Computed values

With r2SCAN meta-GGA, we obtain for Pb4SnSe2Te3 (Imm2) (+3% biaxial strain in the (010) plane) a mean electron effective mass of 0.17 electron masses. Calculations on C4H8N10O8 (P-1) (-1.5% biaxial strain in the (001) plane) with r2SCAN meta-GGA yield a computed smallest direct gap of 2.917 eV.